DFT results

HSE06 ΔSCF on r²SCAN+rVV10 geometries gives a Cl atom (bonded to Mo; Cl-Mo 2.25 Å; one of 2 alike) of intact adsorbed MoOCl4 on Si(100)-(2×1), with one H on each dimer atom (coverage 0.85 per nm²) (remark: its lab check passed, but had no case like this; partly dissociated, with a bond stretched by over 18%; at best metastable, as a reacted form is lower; a bond of the surface opens; less sure, as electrons probably drifted into a level that the hole pulls down) a Cl 2p3/2 BE (vs. E$_{vac}$ of the adsorbate-free surface, one-point calibration to experiment) of 203.51 eV.
PBEsol ΔSCF on r²SCAN+rVV10 geometries gives a Cl atom (bonded to Si, and to Ti of the surface; one of 2 alike) of intact adsorbed SiCl2 on clean (100) surface of TiN (surface coverage 0.86 nm⁻²) (remark: its lab check passed, but had no case like this) a BE(Cl 2p3/2) relative to the Fermi edge with single-line experimental calibration of 199.87 eV.
r²SCAN ΔSCF on r²SCAN+rVV10 geometries predicts that a Cl atom (bonded to Mo; one of 2 alike) of intact adsorbed MoO2Cl2 on OH/H-terminated AlN(10$\bar{1}$0) (one OH on each top-layer Al, one H on each top-layer N) (surface coverage 1.08 nm⁻²) (remark: its lab check passed, but had no case like this; the surface is metastable, as it has a lower form) has a Cl 2p3/2 BE (vs. E$_{vac}$ of the adsorbate-free surface, one-point calibration to experiment) of 203.47 eV.
HSE06 ΔSCF on r²SCAN+rVV10 geometries gives a Cl atom (bonded to 2 Zn of the surface) of the adsorbed product of the step SiCl3* → SiCl2* + Cl* (earlier: Si2Cl6 dissociates at its bond to SiCl3; SiCl3 = trichlorosilyl) on wurtzite (B4) ZnO with a bare (10$\bar{1}$0) surface (surface coverage 0.75 nm⁻²) (remark: its lab check passed, but had no case like this; the product may have lower forms) a Cl 2p3/2 BE (vs. E$_{vac}$ of the adsorbate-free surface, one-point calibration to experiment) of 203.35 eV.
r²SCAN ΔSCF on r²SCAN+rVV10 geometries predicts that a Cl atom (in AlCl2; bonded to Al) of the adsorbed product of the step AlCl3 → AlCl2* + Cl* on pristine W(110) (surface coverage 0.88 nm⁻²) (remark: its lab check passed, but had no case like this; the product may have lower forms) has a BE(Cl 2p3/2) relative to the Fermi edge with single-line experimental calibration of 198.40 eV.
r²SCAN ΔSCF on r²SCAN+rVV10 geometries gives a Cl atom (in Cl2HSi; bonded to Si; one of 2 alike) of reacted SiHCl3 (split into Cl2HSi (on As) and Cl (on Ga)) on clean (110) surface of GaAs (surface coverage 0.74 nm⁻²) (remark: its lab check passed, but had no case like this; other products may be lower) a Cl 2p3/2 BE (vs. E$_{vac}$ of the adsorbate-free surface, one-point calibration to experiment) of 204.90 eV.
PBEsol ΔSCF on r²SCAN+rVV10 geometries gives a Cl atom (in Cl2Hf; bonded to Hf, and to Ta of the surface; one of 2 alike) of reacted HfCl4 (split into Cl2Hf (on Ta) and 2 × Cl (on Ta)) on bare θ-TaN(0001), ending in Ta (surface coverage 1.12 nm⁻²) (remark: its lab check passed, but had no case like this; the surface is metastable, as it has a lower form; other products may be lower) a BE(Cl 2p3/2) relative to the Fermi edge with single-line experimental calibration of 199.15 eV.
r²SCAN ΔSCF on r²SCAN+rVV10 geometries gives a Cl atom (in Cl3Zr; bonded to Zr; one of 2 alike) of the adsorbed product of the step ZrCl4 → ZrCl3* + Cl* on pristine p(2×2)-reconstructed Ge(100) with buckled dimers (surface coverage 0.78 nm⁻²) (remark: its lab check passed, but had no case like this; the product may have lower forms) a Cl 2p3/2 BE (vs. E$_{vac}$ of the adsorbate-free surface, one-point calibration to experiment) of 203.10 eV.